Computed values

- ZrC (#225), interstitial oxygen (O_i) diffusion, at rest O takes a site of C and pushes that atom out, at the highest saddle for diffusion in three dimensions, O next to 1 C: r2SCAN shortest O-C distance 1.35 Å, distance of O from the nearest ideal C site 0.96 Å, length of O's hop 1.28 Å